Formula & Space group & Case & Theory & Remark & Result \\
\hline
GaN (gallium mononitride) & - & defect pair of H at an interstitial site and a Sn atom occupying a Ga lattice site, ground-state configuration in each charge state & HSE06 & the pair may not be bound; not checked against measurements & ε(+2/0) − E$_{VBM}$ at ΔV/V = -1.5% (hydrostatic) 2.090 eV; ε(+2/0) − E$_{VBM}$ at ΔV/V = +1.5% (hydrostatic) 2.123 eV; defect level E(+2/0) − E$_v$, (001) biaxial strain of -2% 1.993 eV; defect level E(+2/0) − E$_v$, (001) biaxial strain of +2% 2.087 eV; CTL (+2/0) from the valence band edge at -1% strain, [100] uniaxial loading, most favourable orientation 2.059 eV; CTL (+2/0) from the valence band edge at +1% strain, [100] uniaxial loading, most favourable orientation 2.100 eV \\
4H-carborundum & - & defect pair of a B atom occupying a C lattice site and an Al atom occupying a Si lattice site, ground-state configuration in each charge state & HSE06 & its two charges lie on unlike sites or axes; not checked against measurements & ε(+4/0) − E$_{VBM}$ at ΔV/V = -1.5% (hydrostatic) 0.172 eV; ε(+4/0) − E$_{VBM}$ at ΔV/V = +1.5% (hydrostatic) 0.088 eV; defect level E(+4/0) − E$_v$, (001) biaxial strain of -2% 0.132 eV; CTL (+4/0) from the valence band edge at -1% strain, [100] uniaxial loading, most favourable orientation 0.065 eV; CTL (+4/0) from the valence band edge at +1% strain, [100] uniaxial loading, most favourable orientation 0.061 eV \\
monoclinic HfO2 & P21/c & Mg on Hf's site next to Sc on Hf's site, in its lowest form at each charge & HSE06 & the supercell may bias an open shell's anisotropy; its two charges lie on unlike sites or axes; not checked against measurements & ε(0/-1) − E$_{VBM}$ at ΔV/V = -1.5% (hydrostatic) 1.000 eV; ε(0/-1) − E$_{VBM}$ at ΔV/V = +1.5% (hydrostatic) 1.049 eV; defect level E(0/-1) − E$_v$, (001) biaxial strain of -2% 1.064 eV; defect level E(0/-1) − E$_v$, (001) biaxial strain of +2% 1.017 eV; ε(0/-1) − E$_{VBM}$ under [100] uniaxial stress at -1% strain 1.024 eV; ε(0/-1) − E$_{VBM}$ under [100] uniaxial stress at +1% strain 1.008 eV \\
beta-gallium sesquioxide & - & defect pair of Li at an interstitial site and a Fe atom occupying a Ga lattice site, ground-state configuration in each charge state & HSE06 & the supercell may bias an open shell's anisotropy; not checked against measurements & ε(+1/0) − E$_{VBM}$ at ΔV/V = -1.5% (hydrostatic) 3.106 eV; ε(+1/0) − E$_{VBM}$ at ΔV/V = +1.5% (hydrostatic) 3.032 eV; defect level E(+1/0) − E$_v$, (001) biaxial strain of -2% 3.138 eV; defect level E(+1/0) − E$_v$, (001) biaxial strain of +2% 2.897 eV; ε(+1/0) − E$_{VBM}$ under [100] uniaxial stress at -1% strain 3.073 eV; ε(+1/0) − E$_{VBM}$ under [100] uniaxial stress at +1% strain 3.064 eV \\
alpha-aluminum(III) oxide & R$\bar{3}$c & defect pair of interstitial O and a Ga atom occupying an Al lattice site, ground-state configuration in each charge state & HSE06 & the supercell may bias an open shell's anisotropy; not checked against measurements & ε(+1/0) − E$_{VBM}$ at ΔV/V = -1.5% (hydrostatic) 1.301 eV; ε(+1/0) − E$_{VBM}$ at ΔV/V = +1.5% (hydrostatic) 1.393 eV; defect level E(+1/0) − E$_v$, (001) biaxial strain of -2% 1.204 eV; defect level E(+1/0) − E$_v$, (001) biaxial strain of +2% 1.222 eV; CTL (+1/0) from the valence band edge at -1% strain, [100] uniaxial loading, most favourable orientation 1.319 eV; CTL (+1/0) from the valence band edge at +1% strain, [100] uniaxial loading, most favourable orientation 1.337 eV \\
C & Fd-3m & Al on C's site next to S on C's site, in its lowest form at each charge & HSE06 & - & ε(+1/0) − E$_{VBM}$ at ΔV/V = -1.5% (hydrostatic) 4.059 eV; ε(+1/0) − E$_{VBM}$ at ΔV/V = +1.5% (hydrostatic) 3.931 eV; E$_v$-referenced +1/0 charge-state transition energy at -2% biaxial strain in the (001) plane, most favourable orientation 3.845 eV; E$_v$-referenced +1/0 charge-state transition energy at +2% biaxial strain in the (001) plane, most favourable orientation 3.304 eV; CTL (+1/0) from the valence band edge at -1% strain, [110] uniaxial loading, most favourable orientation 3.946 eV; CTL (+1/0) from the valence band edge at +1% strain, [110] uniaxial loading, most favourable orientation 3.712 eV \\
bromellite (beryllium monoxide) & - & defect pair of a F atom occupying an O lattice site and a F atom occupying an O lattice site, ground-state configuration in each charge state & HSE06 & not checked against measurements & ε(0/-2) − E$_{VBM}$ at ΔV/V = -1.5% (hydrostatic) 8.338 eV; ε(0/-2) − E$_{VBM}$ at ΔV/V = +1.5% (hydrostatic) 8.141 eV; defect level E(0/-2) − E$_v$, (001) biaxial strain of -2% 8.198 eV; defect level E(0/-2) − E$_v$, (001) biaxial strain of +2% 8.098 eV; CTL (0/-2) from the valence band edge at -1% strain, [100] uniaxial loading, most favourable orientation 8.192 eV; CTL (0/-2) from the valence band edge at +1% strain, [100] uniaxial loading, most favourable orientation 8.202 eV \\
InP (indium monophosphide) & - & Bi atom occupying an In lattice site, ground-state configuration in each charge state & HSE06 & - & ε(+2/+1) − E$_{VBM}$ at ΔV/V = -1.5% (hydrostatic) 0.290 eV; ε(+2/+1) − E$_{VBM}$ at ΔV/V = +1.5% (hydrostatic) 0.274 eV; defect level E(+2/+1) − E$_v$, (001) biaxial strain of -2% 0.215 eV; defect level E(+2/+1) − E$_v$, (001) biaxial strain of +2% 0.144 eV; ε(+2/+1) − E$_{VBM}$ under [110] uniaxial stress at -1% strain 0.231 eV; ε(+2/+1) − E$_{VBM}$ under [110] uniaxial stress at +1% strain 0.245 eV \\
GaAs (gallium monoarsenide) & - & defect pair of H at an interstitial site and Ga on the As site, ground-state configuration in each charge state & HSE06 & the spin is unsure & ε(+1/0) − E$_{VBM}$ at ΔV/V = -1.5% (hydrostatic) 0.186 eV; ε(+1/0) − E$_{VBM}$ at ΔV/V = +1.5% (hydrostatic) 0.238 eV; E$_v$-referenced +1/0 charge-state transition energy at -2% biaxial strain in the (001) plane, most favourable orientation 0.112 eV; E$_v$-referenced +1/0 charge-state transition energy at +2% biaxial strain in the (001) plane, most favourable orientation 0.135 eV; CTL (+1/0) from the valence band edge at -1% strain, [110] uniaxial loading, most favourable orientation 0.174 eV; CTL (+1/0) from the valence band edge at +1% strain, [110] uniaxial loading, most favourable orientation 0.198 eV \\
HfSiO$_4$ (hafnium(IV) silicate) & I4$_1$/amd & defect pair of a Ti atom occupying a Hf lattice site and an Al atom occupying a Si lattice site, ground-state configuration in each charge state & HSE06 & the supercell may bias an open shell's anisotropy; not checked against measurements & ε(+1/0) − E$_{VBM}$ at ΔV/V = -1.5% (hydrostatic) 0.306 eV; ε(+1/0) − E$_{VBM}$ at ΔV/V = +1.5% (hydrostatic) 0.320 eV; defect level E(+1/0) − E$_v$, (001) biaxial strain of -2% 0.315 eV; defect level E(+1/0) − E$_v$, (001) biaxial strain of +2% 0.299 eV; CTL (+1/0) from the valence band edge at -1% strain, [100] uniaxial loading, most favourable orientation 0.305 eV; CTL (+1/0) from the valence band edge at +1% strain, [100] uniaxial loading, most favourable orientation 0.305 eV \\
CuAu-I ordered InGaAs$_2$ & P$\bar{4}$m2 & Ag atom occupying a Ga lattice site, ordered alloy, lowest-energy configuration for each charge state & HSE06 & the spin is unsure; not checked against measurements & ε(0/-1) − E$_{VBM}$ at ΔV/V = -1.5% (hydrostatic) 0.145 eV; ε(0/-1) − E$_{VBM}$ at ΔV/V = +1.5% (hydrostatic) 0.134 eV; defect level E(0/-1) − E$_v$, (001) biaxial strain of -2% 0.089 eV; defect level E(0/-1) − E$_v$, (001) biaxial strain of +2% 0.232 eV; charge-state transition level (0/-1) referenced to the VBM under uniaxial stress along [100] of the tetragonal cell giving +1% strain 0.137 eV \\
m-zirconium(IV) oxide & - & defect pair of H at an interstitial site and a Nb atom occupying a Zr lattice site, ground-state configuration in each charge state & HSE06 & the supercell may bias an open shell's anisotropy; not checked against measurements & ε(+1/0) − E$_{VBM}$ at ΔV/V = -1.5% (hydrostatic) 3.643 eV; ε(+1/0) − E$_{VBM}$ at ΔV/V = +1.5% (hydrostatic) 3.689 eV; defect level E(+1/0) − E$_v$, (001) biaxial strain of -2% 3.762 eV; defect level E(+1/0) − E$_v$, (001) biaxial strain of +2% 3.628 eV; ε(+1/0) − E$_{VBM}$ under [100] uniaxial stress at -1% strain 3.669 eV; ε(+1/0) − E$_{VBM}$ under [100] uniaxial stress at +1% strain 3.640 eV \\